Calculated properties

GFN1-xTB (tight binding) predicts that InGaP2 (indium gallium phosphide) in P3m1, no. 156 (biaxial ε_∥ = -2.4%, (0001) plane) has a cell volume per atom of 23.3 Å³ per atom. r2SCAN predicts that monoclinic magnesium tungstate (biaxial ε_∥ = -1%, (010) plane) has an electron band mass of 2.08 mₑ. PBE predicts that PtNi3Si4 (platinum nickel silicide) in P2_1, no. 4 (+4.5% uniaxial deformation along [001]) has a computed energy gap of 0.00 eV. PBEsol predicts that CuCo2Ni3 intermetallic in C2/m, no. 12 has a N(E_F) of 0.819 states/eV per atom, a spin polarisation near the Fermi level of -61.78 % and a highest spin magnetic moment among all atomic sites of 1.697 μB. PBE gives zirconium diselenide in Fm-3m, no. 225 an average band velocity magnitude at E_F of 3.248 10⁵ m/s. LDA gives a 2D slab of iron(II) bromide (with the lattice vectors of FeCl2) a N(E) within ~0.2 eV of E_F of 0.803 states/eV per atom, a spin polarisation near the Fermi level of -99.99 % and a highest spin magnetic moment among all atomic sites of 3.417 μB. PET-OMat-S (machine-learned potential) gives GaB5P6 in P31m a Voigt–Reuss–Hill shear modulus of 120.7 GPa, a Hill Young's modulus E_H of 278.9 GPa, a C11 of 310.3 GPa, a C12 of 61.16 GPa, a C13 of 27.89 GPa and a C33 of 358.2 GPa. r2SCAN gives Pb2ZrSnO6 in Pmm2 (-1.5% uniaxial strain along [100]) an electron band mass of 0.36 mₑ.